Simulation summary

1. LaNiPdSbAs (P4/nmm, No. 129): r2SCAN meta-GGA calculated band gap in the presence of spin-orbit coupling 0.00 eV
2. SrPt4ZnSb (R-3, No. 148): r2SCAN meta-GGA calculated band gap in the presence of spin-orbit coupling 0.00 eV
3. BaNbTeO6 (P-31c): HSE06 hybrid DFT calculated band gap in the presence of spin-orbit coupling 0.00 eV
4. RbBeCrTe3 (Cmcm): r2SCAN+rVV10 calculated band gap in the presence of spin-orbit coupling 0.00 eV
5. HfNiPtAl (F-43m, No. 216): r2SCAN meta-GGA calculated band gap in the presence of spin-orbit coupling 0.00 eV
6. Sc2AuIn (P4/mmm, No. 123): r2SCAN meta-GGA calculated band gap in the presence of spin-orbit coupling 0.00 eV
7. Ba8Ag2Au (C2/m, No. 12): r2SCAN meta-GGA calculated band gap in the presence of spin-orbit coupling 0.00 eV
8. HfPd3Ga2 (P-3m1): r2SCAN meta-GGA calculated band gap in the presence of spin-orbit coupling 0.00 eV